DFT results

Task: estimate the r2SCANh result for CdNaBSe3 (space group #2) (remark: without LO-TO splitting).
Answer: top optical phonon 763 cm⁻¹